LaPdF6 (Fm-3m) by r2SCAN -> maximum spin moment within an atomic sphere 0.63 μ_B
Ga2NiS4 (C2) by r2SCAN -> maximum spin moment within an atomic sphere 1.38 μ_B
BaCoSb2 (Cmcm) by r²SCAN+rVV10 -> maximum spin moment within an atomic sphere 1.21 μ_B
Au6MnZn8 (R-3) by r2SCAN -> maximum spin moment within an atomic sphere 4.22 μ_B
Ba3O7Pu2 (C2/m) by r²SCAN+U -> maximum spin moment within an atomic sphere 3.55 μ_B
Co5P3Sr (Cmcm) by r2SCAN -> maximum spin moment within an atomic sphere 1.17 μ_B, total energy of the lowest non-AM ordering minus that of the lowest AM ordering -117 meV per magnetic atom
Cl6CuKMo (C2/c) by r²SCAN+U+rVV10 -> maximum spin moment within an atomic sphere 2.08 μ_B
ZnMnN (Cm) by r2SCAN -> maximum spin moment within an atomic sphere 2.48 μ_B
Fe2Zn5 (P4/mbm) by r2SCAN -> maximum spin moment within an atomic sphere 2.57 μ_B, average spin splitting in the highest 1 eV of occupied states 0.058 eV, splitting between spin-up and spin-down bands averaged over the bottom 1 eV of empty states 0.071 eV, total energy of the lowest non-AM ordering minus that of the lowest AM ordering 3.6 meV per magnetic atom
CoZr (Cmcm) by r2SCAN -> maximum spin moment within an atomic sphere 0.98 μ_B
CrSe3Sn (P21/m) by r²SCAN+rVV10 -> maximum spin moment within an atomic sphere 2.98 μ_B
F6K2Tc (P-3m1) by r2SCAN -> maximum spin moment within an atomic sphere 1.72 μ_B
BaFe2LaO6 (P4/mmm) by r²SCAN+U -> maximum spin moment within an atomic sphere 3.74 μ_B
BaCu2F7 (C2/c) by r2SCAN -> maximum spin moment within an atomic sphere 1.01 μ_B, total energy of the lowest non-AM ordering minus that of the lowest AM ordering -32 meV per magnetic atom
MnH2C6O4S (C2/c) by r²SCAN+rVV10 -> maximum spin moment within an atomic sphere 4.13 μ_B
ClF3Pd (P1) by r²SCAN+rVV10 -> maximum spin moment within an atomic sphere 1.04 μ_B